Simulation summary

formula, case, theory, remark, result
O vacancy with added F near the amorphous Al2O3/amorphous InGaZnO4 interface, 5.1 angstroms inside the Al2O3 (amorphous) from interface 1, HSE06, one site in one model; a nearby site is lower; a lower state of another sort isn't counted; a lower structure may be missing; not checked against measurements, "binding energy of F relative to a free F atom (positive if bound), Fermi level at the VBM of amorphous InGaZnO4 3.52 eV; binding energy of F relative to a free F atom (positive if bound), Fermi level at midgap of amorphous InGaZnO4 4.83 eV; detachment energy of fluorine as a free atom when the Fermi level lies at the conduction band edge of amorphous InGaZnO4 6.14 eV"
Si dangling bond (backed by three O) with added F near the interface of SiO2 on Si(001) (model 4), 3.3 angstroms inside the SiO2 (amorphous) from interface 1, HISS, "one site in one model; its depth differs with its charge; the site was built around H, so may be tight; a lower structure may be missing; not checked against measurements", "F detachment energy to a free atom (electron chemical potential at the Si valence band top, positive if bound) 6.11 eV; binding energy referenced to a single F atom in vacuum (Fermi level midway between the Si VBM and CBM, positive for exothermic binding) 6.81 eV"
O vacancy with added F near the amorphous SiO2/amorphous InGaZnO4 interface, 2.2 angstroms inside the InGaZnO4 (amorphous) from interface 1, HISS, one site in one model; not checked against measurements, "E_bind of F (isolated-atom reference, positive = stable against loss of the atom), same charge +1 with and without the atom 6.26 eV; detachment energy of fluorine as a free atom when the Fermi level lies at the conduction band edge of amorphous InGaZnO4 5.05 eV"
O vacancy with added F near the amorphous HfO2/amorphous InGaZnO4 interface, 1.0 angstroms inside the InGaZnO4 (amorphous) from interface 1, HSE06, one site in one model; includes a wider rearrangement of the stack; not checked against measurements, "E_bind of F (isolated-atom reference, positive = stable against loss of the atom), same charge +1 with and without the atom 6.20 eV"
an O vacancy with added F near the interface of amorphous HfO2 on amorphous In3GaZn2O8, 0.5 Å into the amorphous In3GaZn2O8 from interface 2, r²SCAN, one site in one model; the defect moves or rebonds away from this site; a lower structure may be missing; not checked against measurements, "binding energy of F relative to a free F atom (positive if bound), Fermi level at the VBM of amorphous In3GaZn2O8 3.16 eV; binding energy of F relative to a free F atom (positive if bound), Fermi level at midgap of amorphous In3GaZn2O8 3.75 eV; detachment energy of fluorine as a free atom when the Fermi level lies at the conduction band edge of amorphous In3GaZn2O8 4.34 eV"
O vacancy–F complex near the amorphous Al2O3/bixbyite In2O3(001) interface, 0.1 angstroms inside the Al2O3 (amorphous) from interface 1, HSE06, one site in one model; includes a wider rearrangement of the stack; not checked against measurements, "E_bind of F (isolated-atom reference, positive = stable against loss of the atom), same charge +1 with and without the atom 5.49 eV"
Si4O5N2/Si(001) interface, "Si dangling bond (backed by three Si, a centre of the Pb family) with added F near the interface, 0.9 Å deep in Si, measured from interface 1", HISS, "one site in one model; the site was built around H, so may be tight; a lower structure may be missing; not checked against measurements", "E_bind of F (isolated-atom reference, positive = stable against loss of the atom), same charge 0 with and without the atom 5.21 eV; F detachment energy to a free atom (electron chemical potential at the Si valence band top, positive if bound) 5.21 eV; binding energy referenced to a single F atom in vacuum (Fermi level midway between the Si VBM and CBM, positive for exothermic binding) 5.21 eV; energy gained on binding a free fluorine atom when the Fermi level lies at the conduction band minimum of silicon 5.21 eV"
"As dangling bond (backed by one Al, one Ga and one In) with added F near the interface of Al2O3 on As-terminated In0.5Ga0.5As(001)", "In0.5Ga0.5As side of interface 2 with Al2O3 (lower In0.5Ga0.5As(001) face, As-terminated), distance 0.8 Å", r²SCAN, "one site in one model; the defect moves or rebonds away from this site; the site was built around H, so may be tight; a lower structure may be missing; the passivant doesn't stay bonded at the defect; not checked against measurements", "F binding energy Eb (free-atom reference, EF at the In0.5Ga0.5As VBM, positive = bound) 4.43 eV; F binding energy relative to the gas-phase atom (positive when bound, EF midway between the VBM and CBM of In0.5Ga0.5As) 4.62 eV"
a C dangling bond (backed by three Si) with added F near the interface of SiO2 on the polar faces of 4H-SiC (model 3), "0.9 Å into the 4H-SiC from interface 2, the C face, (000-1), of 4H-SiC against SiO2", HSE06, "one site in one model; the site was built around H, so may be tight; a lower structure may be missing; not checked against measurements", "E_bind of F (isolated-atom reference, positive = stable against loss of the atom), same charge 0 with and without the atom 3.86 eV; E_bind relative to an isolated F atom (Fermi energy at the 4H-SiC VBM, positive for exothermic binding) 3.86 eV; F binding energy Eb (free-atom reference, positive if bound, EF at 4H-SiC midgap) 3.86 eV"
O vacancy with added F near the amorphous HfO2/amorphous InGa3Zn2O8 interface, 0.2 angstroms inside the HfO2 (amorphous) from interface 1, r²SCAN, one site in one model; includes a wider rearrangement of the stack; a lower structure may be missing; not checked against measurements, "binding energy of F relative to a free F atom (positive if bound), Fermi level at the VBM of amorphous InGa3Zn2O8 2.77 eV; binding energy of F relative to a free F atom (positive if bound), Fermi level at midgap of amorphous InGa3Zn2O8 3.62 eV; detachment energy of fluorine as a free atom when the Fermi level lies at the conduction band edge of amorphous InGa3Zn2O8 4.48 eV"
"threefold-coordinated Ge defect (bonded to three Ge) to which F is added, near the interface of HfO2 on (001)-oriented Ge", "0.6 Å inside the Ge from interface 2, where its bottom (001) surface meets HfO2", r²SCAN, "one site in one model; the site was built around H, so may be tight; a lower structure may be missing; the passivant also bonds to other atoms; not checked against measurements", "E_bind of F (isolated-atom reference, positive = stable against loss of the atom), same charge 0 with and without the atom 5.03 eV; F detachment energy to a free atom (electron chemical potential at the Ge valence band top, positive if bound) 4.79 eV; binding energy referenced to a single F atom in vacuum (Fermi level midway between the Ge VBM and CBM, positive for exothermic binding) 4.66 eV; energy gained on binding a free fluorine atom when the Fermi level lies at the conduction band minimum of germanium 4.53 eV"
O vacancy with added F near the interface of SiO2 on Si0.75Ge0.25(001) strained to Si, 1.8 angstroms inside the SiO2 (amorphous) from interface 1, r²SCAN, one site in one model; its depth differs with its charge; not checked against measurements, "F binding energy Eb (free-atom reference, EF at the Si0.75Ge0.25 VBM, positive = bound) 4.82 eV"